Simulation summary

RPA@r2SCAN gives rhombohedral Zn$_{2}$AlBiO$_{6}$ (R3) a formation energy from the elements of -1.82 eV/atom.
HSE gives hexagonal Ta$_{5}$MoN$_{6}$ (P-6) a calculated electronic band gap of 0.00 eV.